Computed values

At the r2SCAN+rVV10 on rescaled rev-vdW-DF2 geometries level, interstitial N beneath the Si-terminated (011) surface of MnP-type RhSi (axes b < a < c, weakest-bound N of an adlayer of 10.1 atoms/nm² (8 per cell) moved below the surface to its most stable site 2.15 to 4.3 Å deep, other N atoms left on the surface) (remark: the same calculation in rev-vdW-DF2 missed its lab check on pure metals; a whole plane shifted sideways, so it may depend on the slab's size; metastable, as a structure with a displaced host atom lies lower; reference state: metastable, as a structure with a displaced host atom lies over 1 eV lower) shows an energy with respect to surface-adsorbed N of 1.45 eV.